Simulation summary

When Ru2MnMo2Ta (#139) is calculated with MACE-MPA-0 (machine-learned potential) (remark: doubtful: the cell and its end members may not have kept one structure), the energy relative to the composition-weighted average of Ta3MnRu2 and Mo3MnRu2 in their P4/mmm forms is 34.59 meV/atom. When Ru4Mn2Mo5Ta (#107) is calculated with GGA-PBEsol (remark: doubtful: the cell and its end members may not have kept one structure), the energy relative to the composition-weighted average of Ta3MnRu2 and Mo3MnRu2 in their P4/mmm forms is 32.15 meV/atom.